Computed values

Pt₅Pd₂Zn [C2/m, no. 12], neutral missing Pt atom (next to 4 Pd, 6 Pt and 2 Zn), 32-atom supercell, referenced to the pure elements | r2SCAN+SOC (remark: doubtful: it includes the strain energy of another functional's geometry) | formation energy: 1.4 eV
Sn₃BiTe₄ [R3̄m, no. 166], neutral native Sn interstitial, 32-atom supercell, referenced to the pure elements | r²SCAN | formation energy: 2.0 eV
BaCa3Al8 [R3m], neutral Al vacancy (site 3 of 4), 48-atom cell, from the pure elements | mBEEF (remark: doubtful: it includes the strain energy of another functional's geometry) | formation energy: 1.1 eV
In3Al3P5As [Pmm2], neutral As-on-P antisite (site 4 of 5), 24-atom cell, from the pure elements | LDA (remark: doubtful: it includes the strain energy of another functional's geometry) | formation energy: 0.1 eV
K₂CuPbN₆O₁₂ [Fmmm, no. 69], neutral Pb-on-K antisite defect, 44-atom supercell, referenced to the pure elements | HSE (remark: doubtful: it includes the strain energy of another functional's geometry) | formation energy: 2.9 eV
In₄Ga₃As₂Sb₅ [P1, no. 1], neutral missing As atom (next to 4 Ga and 2 In), 28-atom supercell, referenced to the pure elements | LDA (remark: doubtful: it includes the strain energy of another functional's geometry) | formation energy: 0.7 eV
GaB₄P₅ [Imm2, no. 44], neutral missing B atom (site 2 of 2), 30-atom supercell, referenced to the pure elements | HSE (remark: doubtful: it includes the strain energy of another functional's geometry) | formation energy: 4.5 eV
hexagonal ZnS, neutral Cu in an interstitial position, 36-atom simulation cell, S-rich chemical potentials | optB88-vdW (remark: doubtful: it includes the strain energy of another functional's geometry) | formation energy: 3.2 eV